H-terminated Si(100)-(2×1) (one H per dimer atom), etch step (*Si)2(*SiH)Si(CH3) + H2O(g) → (*Si)2Si(CH3)(OH) + *SiH2 (H2O breaking the Si-Si dimer bond), 1.18 nm² cell / r2SCAN+rVV10 (remark: this method missed its lab check on barriers) / ΔE‡ relative to the adsorbed reactants 1.54 eV / transition-state energy relative to the separated reactants 1.33 eV / back-reaction barrier 2.04 eV / effective barrier (largest energy rise from an earlier to a later state along the pathway) 1.54 eV
methylated amorphous SiO2 (a model of SiOCH), with 2.8 Si-CH3 and 1.4 OH per nm², carrying the product of O-H* + Ru(PhEt)(Et-chd) → O-Ru(PhEt)(Et-chd·H)*, reaction Ru(PhEt)(Et-chd·H)* + H2 → RuH(PhEt)* + Et-chd·H2, 1.45 nm² cell / optB88-vdW//r2SCAN+rVV10 (remark: not checked against measurements; a higher saddle may lie on the way; a lower path may exist; an unconfirmed saddle; its electronic state is in doubt; one patch of a glass that a learned potential made; the slab may have a lower form) / transition-state energy relative to the adsorbed state 1.30 eV / transition-state energy relative to the separated reactants 1.21 eV